r2SCAN+SOC gives tetragonal Ti<sub>4</sub>TaC<sub>5</sub> (space group I4/m, no. 87) (at 5 gigapascals) a D(E) averaged from about 0.2 eV below to about 0.2 eV above E<sub>F</sub> of 0.197 states/eV per atom.
DFT-r2SCAN predicts that Mo3Ru2Cu3 (space group R32) has a D(E) averaged from about 0.2 eV below to about 0.2 eV above E<sub>F</sub> of 0.612 states/eV per atom, a G<sub>H</sub> of 77.32 GPa, a Young's modulus E in the Hill approximation of 207.9 GPa, a stiffness matrix element C11 of 347.6 GPa, a stiffness matrix element C12 of 160.9 GPa and a stiffness matrix element C13 of 172.8 GPa.
DFT-PBEsol gives Sn4GeSi3 (space group Cm) (-0.8% biaxial strain in the (001) plane) a D(E) averaged from about 0.2 eV below to about 0.2 eV above E<sub>F</sub> of 0.059 states/eV per atom, an energy relative to the unstrained structure of 1.289 meV per atom and a mean in-plane stress σ<sub>∥</sub> (positive = tensile) of -0.868 GPa.
optB86b-vdW predicts that orthorhombic VWAs<sub>2</sub> (space group Pmc2<sub>1</sub>, no. 26) has a D(E) averaged from about 0.2 eV below to about 0.2 eV above E<sub>F</sub> of 0.626 states/eV per atom.
DFT-PBEsol predicts that Mg4Pt2GaSn (space group P-6m2) has a D(E) averaged from about 0.2 eV below to about 0.2 eV above E<sub>F</sub> of 0.184 states/eV per atom.
DFT-r2SCAN predicts that hexagonal UCoGa (space group P-62m, no. 189) ((0001) in-plane biaxial strain of +2.4%, no out-of-plane cell relaxation) (remark: doubtful) has a D(E) averaged from about 0.2 eV below to about 0.2 eV above E<sub>F</sub> of 0.700 states/eV per atom, a spin polarization ratio near the Fermi energy of 8.77 %, a maximum spin magnetic moment on a single atom of 1.933 μ_B, an energy relative to the unstrained structure of 13.95 meV per atom and a mean in-plane stress σ<sub>∥</sub> (positive = tensile) of 5.340 GPa.
DFT-r2SCAN gives cubic Sr<sub>2</sub>PdAg (space group Fm-3m, no. 225) a D(E) averaged from about 0.2 eV below to about 0.2 eV above E<sub>F</sub> of 0.504 states/eV per atom, an average Fermi velocity of 6.420 10⁵ m/s and an E − E(P21/m) of 69.35 meV per atom.
WC gives rhombohedral Au<sub>4</sub>B (space group R-3m, no. 166) a D(E) averaged from about 0.2 eV below to about 0.2 eV above E<sub>F</sub> of 0.335 states/eV per atom.
DFT-r2SCAN gives cubic Pu<sub>4</sub>BiAs<sub>3</sub> (space group Pm-3m, no. 221) a D(E) averaged from about 0.2 eV below to about 0.2 eV above E<sub>F</sub> of 1.280 states/eV per atom, a spin polarization ratio near the Fermi energy of 99.83 % and a maximum spin magnetic moment on a single atom of 4.903 μ_B.
DFT-r2SCAN gives monoclinic Nb<sub>2</sub>Co<sub>7</sub> (space group C2/m, no. 12) (biaxial ε<sub>∥</sub> = -1.6%, (100) plane) a D(E) averaged from about 0.2 eV below to about 0.2 eV above E<sub>F</sub> of 1.186 states/eV per atom, a spin polarization ratio near the Fermi energy of -48.93 % and a maximum spin magnetic moment on a single atom of 1.483 μ_B.
DFT (LDA) gives MoZrN2 (space group P-6m2) a D(E) averaged from about 0.2 eV below to about 0.2 eV above E<sub>F</sub> of 0.467 states/eV per atom.
WC gives hexagonal titanium monocarbide (TiC) (space group P6<sub>3</sub>/mmc, no. 194) (at 8 gigapascals) a D(E) averaged from about 0.2 eV below to about 0.2 eV above E<sub>F</sub> of 0.253 states/eV per atom and an average Fermi velocity of 4.386 10⁵ m/s.
TM predicts that tetragonal La<sub>3</sub>RhTe<sub>2</sub> (space group I4/mmm, no. 139) has a D(E) averaged from about 0.2 eV below to about 0.2 eV above E<sub>F</sub> of 0.803 states/eV per atom.
DFT-HSE06 gives monoclinic Mg<sub>2</sub>TlAl<sub>2</sub> (space group P2/m, no. 10) (remark: doubtful) a D(E) averaged from about 0.2 eV below to about 0.2 eV above E<sub>F</sub> of 0.337 states/eV per atom.
DFT-PBEsol predicts that rock salt cadmium telluride has a D(E) averaged from about 0.2 eV below to about 0.2 eV above E<sub>F</sub> of 0.470 states/eV per atom and an average Fermi velocity of 5.902 10⁵ m/s.
OFR2 predicts that trigonal Al<sub>2</sub>Ga<sub>2</sub>N<sub>3</sub>As (space group P3m1, no. 156) (-3.6% strain along the [0001] axis, no transverse cell relaxation) has a D(E) averaged from about 0.2 eV below to about 0.2 eV above E<sub>F</sub> of 0.086 states/eV per atom, an energy relative to the unstrained structure of 14.38 meV per atom and a uniaxial stress (+ tensile, − compressive) of -10.19 GPa.